First-principles data

Task: estimate the HSE06 result for Ta_{Hf}–H_{i} in polar orthorhombic hafnium oxide [Pca2_1] (charge -3, spin 1/2, about C1 symmetry, nucleus: O with 3 Hf at 2.10 to 2.24 Å and 1 Ta at 2.33 Å, 2.33 Å from the atom with the most spin) (remark: the electron may be partly the host's own; the sign means little, as η is near 1).
Answer: quadrupole coupling eQVzz/h of ¹⁷O -1.19 MHz and field-gradient asymmetry η 0.96

Task: estimate the r2SCAN on HSE06 geometries result for a vacancy of O next to interstitial H in theta-Al2O3 [C2/m] (charge 0, spin 1/2, on the O site with 3 Al at a mean 1.79 Å, about Cs symmetry, nucleus: O with 4 Al at 1.80 to 1.99 Å, 1.8 Å from the atom with the most spin, mean of 2 alike) (remark: this charge is never the stable one).
Answer: quadrupole coupling eQVzz/h of ¹⁷O -0.76 MHz and net spin on the atom (in its Voronoi cell) 0.041 electrons